First-principles data

Crystal & Space group & Case & Theory & Remark & Result \\
\hline
beta-Ga$_{2}$O$_{3}$ (010) (clean surface) & - & surface Ga atom (bonded to 3 O, and to C of the adsorbate; 0.1 Å above the adsorbate-free surface's top heavy atom) beside reacted GaEt3 (split into C4H10Ga (on O) and C2H5 (on Ga)), θ = 0.73 nm⁻² & r2SCAN on r2SCAN+rVV10 geometries & the surface is metastable, as it has a lower form; other products may be lower & Bader effective charge of gallium in the ground state 1.67 e; Bader charge on core-ionised Ga, counting the hole's positive charge 2.02 e \\
the reaction TiF4* + SiI3* → TiF3* + SiFI3* on Si/Ti-terminated Ti5Si3(0001) & - & - & RPBE//rev-vdW-DF2 & the program warned about an electronic state & ΔE‡ from the separately adsorbed reactants 1.62 eV \\
initially bare Al(110), then modified (added Br: 8.9 per nm²) & - & recoil ejection of AlBr2 from the surface, kick along the outward normal to the group AlBr2 as a whole, which has 2 Al-Br bonds to the surface and whose Al lies 1.16 Å below the highest atom, 0.90 nm² cell at 0 K, one trajectory after a recoil of 2.983 eV, the departing fragment being the kicked atoms with any ligands that hung on them, less any that have broken away & r2SCAN molecular dynamics & - & departing fragment's kinetic energy normal to the surface at 31.23 fs 2.35 eV; departing fragment's kinetic energy normal to the surface at 66.3 fs 1.30 eV; departing fragment's kinetic energy normal to the surface at 128.63 fs 0.27 eV \\
W in place of Al at the Σ = 7 (321) symmetric tilt grain boundary (tilt axis [$\bar{1}$11]) in CsCl-type RuAl & - & solute on the Al site 2.8 Å away from the interface plane, boundary area of 1.00 nm² per solute atom & r²SCAN & not checked against measurements & segregation energy from substitutional solution in the RuAl bulk (negative when the solute is bound) 0.31 eV \\
hydroxylated α-Al$_{2}$O$_{3}$(0001) surface with 15.3 nm⁻² of bridging OH & - & reaction O-H* + O-Ti(OH)3* → (O)2Ti(OH)2* + H2O (condensation; following O-H* + TiCl4 → O-TiCl3* + HCl and then O-TiCl3* + H2O → O-TiCl2(OH)* + HCl and then O-TiCl2(OH)* + H2O → O-TiCl(OH)2* + HCl and then O-TiCl(OH)2* + H2O → O-Ti(OH)3* + HCl; the grafted Ti is bonded to one O and two OH of the surface), computational cell spanning 1.37 nm^2 & transition-state theory on r2SCAN+rVV10 & not checked against measurements; the products lie above the transition state & barrier-crossing rate constant at 100 °C expressed as log10(k/s⁻¹) 6.3; barrier-crossing rate constant at 200 °C expressed as log10(k/s⁻¹) 7.7; barrier-crossing rate constant at 300 °C expressed as log10(k/s⁻¹) 8.6; barrier-crossing rate constant at 400 °C expressed as log10(k/s⁻¹) 9.2 \\
tetragonal SrTiO3 & I4/mcm & Co on Ti's site, charge +1, spin 1, about C1 symmetry, nucleus: O with 1 Ti at 1.88 Å, 1 Co at 1.99 Å and 3 Sr at 2.68 to 2.77 Å, 1.99 Å from the atom with the most spin & DD-PBE0 on HSE06 geometries & a lower, rearranged state exists; some of the distortion may be the host's own & Fermi contact hyperfine coupling a$_{iso}$ of ¹⁷O -3.37 MHz; A$_{dip}$(¹⁷O) (A∥ = A$_{iso}$ + 2A_dip) 0.58 MHz; ¹⁷O quadrupolar coupling constant C$_{Q}$ -4.77 MHz; Voronoi atomic spin population ρ -0.020 electrons \\
amorphous mixed oxide of indium, gallium and zinc in the atomic proportions 3:1:1 & - & O atom (bonded to 3 In; 2.98 Å from the defect) at an O vacancy holding two H (charge +2; as one H on metal and a hydroxyl; the missing O was bonded to 4 In; nearest metals In at 2.1 Å, In at 2.5 Å, In at 2.6 Å, In at 3.1 Å and In at 3.7 Å) & r²SCAN & not checked against measurements; a learned potential made the glass; without the cell's charged background, about 0.2 eV higher per unit of positive charge; with the core hole its sign may differ & initial-state contribution to the O 1s binding energy shift from the average over O atoms in the defect-free film 0.00 eV; O 1s binding energy shift in the initial-state approximation, relative to the same atom without the defect 0.06 eV \\
RuSi (ruthenium monosilicide) & Pm$\bar{3}$m & Sn$_{\mathrm{i}}$ & PBEsol on r2SCAN geometries & not checked against measurements; it pushes an atom of Si off its site & dissolution energy of Sn, referenced to bulk Sn 8.33 eV \\
isolated Rh_ad on pseudomorphic Rh_2ML/Cu(111) & - & - & GGA-PBEsol & not checked against measurements; a lower route may have been missed; the adatom is partly embedded, or the surface buckles under it; probably depends on the cell's size; the added element's arrangement is assumed & adatom migration barrier for hopping in the most favorable direction 0.480 eV; activation energy for adatom hopping in the second easiest direction 0.480 eV \\
amorphous mixed oxide of indium, gallium and zinc in the atomic proportions 2:1:1 & - & Ga atom (bonded to 4 O at 1.85 to 1.92 Å), sample 8, generated by quenching, no defect introduced & r²SCAN & such values missed their lab check; a learned potential made the glass & quadrupole interaction constant C_Q of the ⁷¹Ga nucleus -16.3 MHz; asymmetry η$_{Q}$ of the quadrupole coupling tensor 0.73 \\
WO2Cl2 adsorbed on Si-terminated tetragonal WSi2(112) precovered with 18.5 W per nm² & - & 1.24 nm² cell & rev-vdW-DF2 & the surface itself rearranges; an adsorbed state may be short-lived; it may split as it lands; the layer is metastable & d$_{min}$(W_ads-W_surf) 2.50 Å; shortest Cl–W bond length between adsorbate and surface 2.38 Å; shortest O–W bond length between adsorbate and surface 1.93 Å; longest tungsten-chlorine bond length in the adsorbate 2.66 Å; longest tungsten-oxygen bond length in the adsorbate 1.89 Å \\
gas-phase ligand exchange Nb(N(CH$_{3}$)$_{2}$)5 + Si$_{2}$H$_{6}$ → NbH(N(CH$_{3}$)$_{2}$)4 + CH$_{3}$N(CH$_{3}$)SiH$_{2}$SiH$_{3}$ & - & - & r2SCAN-D4//ωB97X-D3(BJ) & not checked against measurements & activation enthalpy ΔH‡ at 298 K for the singlet pathway from isolated reactants 50.0 kJ/mol \\
Si–C bond scission in Si(OSiH$_{3}$)$_{2}$(OH)–CH$_{3}$ (low-k SiCOH cluster model) by HF together with H$_{3}$O⁺ in water & - & explicit solvation by 3 extra waters, 1 molar etchant in preassociated form, associative channel, distinct from the lowest channel identified & ωB97M-V/C-PCM//B3LYP-D4 & this method missed its lab check & Gibbs free energy barrier at 25 °C (largest rise from the reactants or any preceding minimum) 175.9 kJ/mol \\
pre-reactive complex for the protonolysis reaction Ti(NH$_{2}$)Br$_{3}$ + NH$_{3}$ → Ti(NH$_{2}$)$_{2}$Br$_{2}$ + HBr in the gas phase & - & total electron spin 0 & ωB97M-V//ωB97X-D3(BJ) & not checked against measurements & enthalpy relative to the separated reactants at 298 K -68.2 kJ/mol \\
elementary step HCOOH* → CHOH* + O* on CH$_{2}$CHCH$_{2}$-covered Rh(111) with 3.0 preadsorbed CH$_{2}$CHCH$_{2}$ per nm² & - & periodic surface cell of 1.01 square nanometres & harmonic transition-state theory on RPBE//rev-vdW-DF2 & the reactant is unbound in this method, so this means little & log10(k$_{f}$/s⁻¹) at 200 °C -0.9; log10(k$_{f}$/s⁻¹) at 300 °C 1.4; log10(k$_{f}$/s⁻¹) at 400 °C 3.0 \\
Ta(110) with 3.3 F per nm² on its terrace & - & etch step *TaF2 + *F → TaF3(g) (the Ta is an adatom, and takes F from the terrace), 1.23 nm² cell & RPBE//r2SCAN+rVV10 & not checked against measurements; a structure isn't fully relaxed & overall reaction energy to the desorbed products 3.02 eV; E$_{des}$ of the gaseous product 2.09 eV; desorption energy of the gas-phase product from its most stable adsorbed configuration found 2.57 eV \\